{"compound": "Ga_As substitutional defect near the Al2O3/In0.5Ga0.5As(001) interface (cation-terminated In0.5Ga0.5As face)", "system": "2.6 Å into the In0.5Ga0.5As from interface 1, the upper cation-terminated (001) face of In0.5Ga0.5As against Al2O3, at a site bonded to 2 Ga + 2 In", "method": "HSE06 hybrid DFT", "remark": "one site in one model; one charge is only metastable; includes a wider rearrangement of the stack; not converged with the cell's size; its depth differs with its charge; this method missed its lab check; includes rebonding", "optical (vertical) defect level for charge +1 → 0, referenced to the valence band edge of In0.5Ga0.5As [eV]": 0.96, "energy gained by relaxing the defect in charge state 0 from the geometry of charge state +1 [eV]": 1.03, "total mass-weighted displacement, +1/0 [amu^½ Å]": 30.7}